With r2SCAN, we obtain for a (001) slab of monoclinic Ti6In2O (space group C2/m) (top layer a half layer of O, then Ti3In) an isotropic surface stress f (tensile positive) of 0.6 N/m.
With r2SCAN, we obtain for the (011) surface of ZnWO4 (space group P2/c) (ending in O over Zn) an isotropic surface stress f (tensile positive) of 0.4 N/m.
With r2SCAN, we obtain for the (0001) surface of Ti2C (space group R-3m) (ending in Ti over C) an isotropic surface stress f (tensile positive) of 0.9 N/m.
Calculations on a (001) slab of orthorhombic Sr2PdO3 (space group Immm) (top layer O, then Sr) with r2SCAN yield an isotropic surface stress f (tensile positive) of 2.0 N/m.
Calculations on a (11-1) slab of fergusonite lanthanum niobate (top layer O, then La) with r2SCAN yield an isotropic surface stress f (tensile positive) of 0.7 N/m.
With r2SCAN, we obtain for a (010) slab of orthorhombic RbCuO2 (space group Cmcm) (top layer Rb, then 2 O) an isotropic surface stress f (tensile positive) of 0.4 N/m.
With r²SCAN+rVV10, we obtain for a (001) slab of monoclinic BaSb3 (space group C2/m) (top layer Ba, then Sb) an isotropic surface stress f (tensile positive) of -0.1 N/m.
Calculations on a (11-20) slab of rhombohedral CdZnSeS (space group R3m) (top layer CdZnSeS, then CdZnSeS) with r2SCAN yield an isotropic surface stress f (tensile positive) of 0.6 N/m.
Calculations on the (11-1) surface of V2Te9 (space group C2/c) (ending in Te over Te and Te) with r²SCAN+rVV10 yield an isotropic surface stress f (tensile positive) of 0.2 N/m.
Calculations on the (100) surface of ZrCuGe (space group Pnma) (ending in Zr over Cu) with r2SCAN yield an isotropic surface stress f (tensile positive) of -0.3 N/m.
With r2SCAN, we obtain for a (100) slab of orthorhombic CaMgAu (space group Pnma) (top layer Ca, then Mg) an isotropic surface stress f (tensile positive) of 1.1 N/m.
Calculations on a (101) slab of tetragonal Sc3AgZn2 (space group P4/mmm) (top layer ScZn, then ScAg) with r2SCAN yield an isotropic surface stress f (tensile positive) of 1.4 N/m.
With r²SCAN+rVV10, we obtain for the (110) surface of CuC4ONH7Cl (space group C2/m) (ending in O over H) an isotropic surface stress f (tensile positive) of 0.0 N/m.
With r2SCAN, we obtain for the (010) surface of Y2Cu(SO4)2(TeO3)2 (space group P-1) (ending in O over O and Te) an isotropic surface stress f (tensile positive) of 0.1 N/m.
Calculations on a (010) slab of orthorhombic La2Ni3 (space group Cmce) (top layer La, then Ni) with r2SCAN yield an isotropic surface stress f (tensile positive) of 1.3 N/m.
With r2SCAN, we obtain for a (001) slab of tetragonal YAgSe2 (space group P-42_1m) (top layer 2 Se, then Y) an isotropic surface stress f (tensile positive) of 1.0 N/m.
With r2SCAN, we obtain for the (001) surface of SrMg2Ir (space group Cmcm) (ending in Mg over SrIr) an isotropic surface stress f (tensile positive) of 1.1 N/m.
With r2SCAN, we obtain for a (120) slab of orthorhombic Ag2SnGeS4 (space group Pmn2_1) (top layer Sn, then AgS2 and S) an isotropic surface stress f (tensile positive) of 0.4 N/m.
With r2SCAN, we obtain for a (101) slab of tetragonal BaZnAsF (space group P4/nmm) (top layer As, then ZnF) an isotropic surface stress f (tensile positive) of 0.7 N/m.
Calculations on a (001) slab of tetragonal Ag3SiSe4 (space group I-42m) (top layer a half layer of Ag, then 2 Se) with r²SCAN+rVV10 yield an isotropic surface stress f (tensile positive) of 0.2 N/m.
Calculations on a (11-20) slab of rhombohedral HgIn4P4S (space group R3m) (top layer HgIn4P4S, then HgIn4P4S) with r²SCAN+rVV10 yield an isotropic surface stress f (tensile positive) of 0.4 N/m.
With r2SCAN, we obtain for a (112) slab of tetragonal Ba2Al7Si (space group P-4m2) (top layer 2 Al, then Ba2Al3Si) an isotropic surface stress f (tensile positive) of 1.6 N/m.
With r²SCAN+U, we obtain for a (021) slab of triclinic RbMnCl3·2H2O (space group P-1) (top layer ClH, then RbMnClH2O2) an isotropic surface stress f (tensile positive) of 0.4 N/m.
With r2SCAN, we obtain for a (111) slab of Heusler Ni2MnGe (top layer a half layer of Mn, then Ni) an isotropic surface stress f (tensile positive) of 2.4 N/m.
With r2SCAN, we obtain for a (110) slab of cubic Ni2GaO4 (space group Fd-3m) (top layer a half layer of O, then a half layer of NiO and NiGaO2) an isotropic surface stress f (tensile positive) of -0.2 N/m.
Calculations on the (001) surface of Ba7Ge6 (space group Pnma) (ending in 6 Ba over Ge, Ge and BaGe2) with r2SCAN yield an isotropic surface stress f (tensile positive) of 0.7 N/m.
Calculations on a (10-12) slab of hexagonal LaPdSb (space group P6_3/mmc) (top layer PdSb, then 2 La) with r²SCAN+rVV10 yield an isotropic surface stress f (tensile positive) of 1.3 N/m.
With r2SCAN, we obtain for a (001) slab of monoclinic K2MoO4 (dipotassium molybdate) (space group C2/m) (top layer O, then O and K) an isotropic surface stress f (tensile positive) of 0.4 N/m.
Calculations on a (010) slab of monoclinic Ag(NH3)Br (space group P2_1/m) (top layer H, then AgNHBr) with r²SCAN+rVV10 yield an isotropic surface stress f (tensile positive) of 0.2 N/m.
Calculations on a (01-12) slab of trigonal Sr9Sn3O2 (space group P-3m1) (top layer a half layer of Sr, then Sr3Sn3O2) with r2SCAN yield an isotropic surface stress f (tensile positive) of 0.8 N/m.
With r2SCAN, we obtain for the (121) surface of PdSe (space group P42/m) (ending in Se over Se and Pd) an isotropic surface stress f (tensile positive) of 0.3 N/m.
With r²SCAN+U, we obtain for a (100) slab of tetragonal TaMo2O6 (space group P4_2nm) (top layer 3 O, then TaMo2) an isotropic surface stress f (tensile positive) of 0.4 N/m.